compound  space group  case  theory  remark  result
ZrIrCoAl  F4̄3m, cubic  -  mBEEF  -  calculated energy gap 0.00 eV
SnSi3  R-3m  +3% biaxial strain in the (0001) plane  r2SCAN  -  E_strained − E_unstrained 22.11 meV per atom; average of the two in-plane principal stresses (tension taken as positive) 4.749 GPa
Pt2CuAs  Fm-3m  -  PBEsol  -  density of states within about 0.2 eV of the Fermi energy 0.652 states/eV per atom; Fermi velocity averaged over the Fermi surface 4.986 10⁵ m/s; Drude plasma energy ħω_p averaged over directions 6.319 eV; directionally averaged resistivity–mean free path product 7.805 10⁻¹⁶ Ω m²
CdBiP  I212121  -  HSE06  -  calculated energy gap 0.00 eV
Ba₂SrSc  Pmmm, orthorhombic  -  PBEsol  -  lowest optical phonon frequency at Γ (imaginary shown as negative) 27.00 cm-1
ZrZn₂Si  P4/mmm, tetragonal  in the TiZn₂Si lattice  HSE06  -  density of states within about 0.2 eV of the Fermi energy 0.178 states/eV per atom; Fermi velocity averaged over the Fermi surface 10.40 10⁵ m/s
Ta4Nb4MnFe  Cmmm  +2.4% uniaxial strain along [010]  PBEsol  -  density of states within about 0.2 eV of the Fermi energy 0.761 states/eV per atom; uniaxial normal stress (compression negative) 5.832 GPa
InGa₂As₃  Imm2, orthorhombic  -  PET-OMAD-S (machine-learned potential)  without LO-TO splitting  ω_max(Γ) 252 cm-1
TiPtS₂Se₂  P3̄m1, trigonal  P = 3 GPa  BEEF-vdW  -  density of states within about 0.2 eV of the Fermi energy 0.206 states/eV per atom
CrIr₃  Pm3̄m, cubic  under biaxial strain of +0.75% in the (110) plane  LAK  -  density of states within about 0.2 eV of the Fermi energy 0.645 states/eV per atom; Fermi velocity averaged over the Fermi surface 5.981 10⁵ m/s; spin polarization P close to the Fermi level 43.10 %; largest local magnetic moment (spin contribution) 2.674 Bohr magnetons
Ba2La2AsP  Imma  -  PET-OMAD-S (machine-learned potential)  -  incompressibility 36 GPa
AgGaTe₂ (silver gallium telluride)  I4̄2d, tetragonal  -  PET-OMAD-S+D3(BJ) (machine-learned potential)  -  lowest optical phonon frequency at Γ (imaginary shown as negative) 27.57 cm-1
Al5N2P2Sb  R3m  +2.25% uniaxial strain along [11-20]  PBEsol  without LO-TO splitting  ω_max(Γ) 699 cm-1
Ba₂ReH₇  Cm, monoclinic  under biaxial strain of +0.8% in the (001) plane  vdW-DF3-opt2  -  E_strained − E_unstrained 0.384 meV per atom; average of the two in-plane principal stresses (tension taken as positive) 0.605 GPa
TiGe  P2₁/m, monoclinic  -  MS-PBEl  -  calculated energy gap 0.00 eV
Rb₂CrBr₄  I4/mmm, tetragonal  -  HSE06  -  lowest optical phonon frequency at Γ (imaginary shown as negative) 34.31 cm-1